SrBiO3 (R3, no. 146) by HSE06 hybrid DFT => theoretical Eg^dir 2.96 eV, theoretical E_gap with SO coupling 2.89 eV
lanthanum(III) tungstate (C2/c, no. 15) by HSE06 hybrid DFT => theoretical Eg^dir 5.47 eV, theoretical E_gap with SO coupling 5.36 eV, ρ_calc 6.50 g cm⁻³, formation energy ΔEcp relative to the most competing phases -19 meV/atom; vs experiment: density 6570 kg/m³
Lu2ZrO5 (P-1, no. 2) by HSE06 hybrid DFT => theoretical Eg^dir 5.17 eV, theoretical E_gap with SO coupling 5.10 eV
MgGa2SnN4 (Pmn21, no. 31) by HSE06 hybrid DFT => theoretical Eg^dir 2.57 eV
CrTiNbO6 (P42nm, no. 102) by r2SCAN+U+rVV10 => theoretical Eg^dir 2.16 eV
Na4TaN3 (Ibca, no. 73) by HSE06 hybrid DFT => theoretical Eg^dir 2.72 eV
AgCd2InS4 (Cm, no. 8) by HSE06+D3 => theoretical Eg^dir 1.33 eV, theoretical E_gap with SO coupling 1.32 eV, ρ_calc 4.95 g cm⁻³, formation energy ΔEcp relative to the most competing phases 26 meV/atom
Pb4SnTeS4 (R3m) by HSE06 hybrid DFT => theoretical Eg^dir 0.71 eV
orthorhombic lanthanum orthoborate by HSE06 hybrid DFT => theoretical Eg^dir 6.70 eV, theoretical E_gap with SO coupling 6.67 eV, ρ_calc 5.31 g cm⁻³, formation energy ΔEcp relative to the most competing phases -62 meV/atom; vs experiment: LaBO3 (high-temperature monoclinic, P21/m): density 5.06 g/cm³ (directly measured density)
InAsO3 (Pnma, no. 62) by HSE06 hybrid DFT => theoretical Eg^dir 3.44 eV, ρ_calc 6.32 g cm⁻³, formation energy ΔEcp relative to the most competing phases 70 meV/atom
ZnH6C5O4 (P2/c) by HSE06 hybrid DFT => theoretical Eg^dir 6.85 eV
AgAlGeSe4 (I-4) by HSE06 hybrid DFT => theoretical Eg^dir 2.51 eV